Simulation summary

Crystal & Case & Functional & Remark & Distance between the attacked B and the leaving C [angstrom] & r(B_attacked–N_molecule) [angstrom] & Separation of the migrating hydrogen from the molecule-derived nitrogen [angstrom] & Interatomic distance between the departing C and the migrating H [angstrom] \\
\hline
amorphous SiBCN with 8% H (modelled as Si28B24N54C8H10) & reaction B-C + NH3 → B-NH2 + H-C of one molecule with one B-C bond, at one 1.64 Å bond picked for a low transition state and for a low product, with the attacked B bonded to 1 N and 2 C, and the leaving C to 2 B and 2 Si at angles of 91°, 117° and 121° to the bond, in the product & r²SCAN+rVV10 & the glass is a bond-switching model & 2.99 & 1.41 & 2.54 & 1.10 \\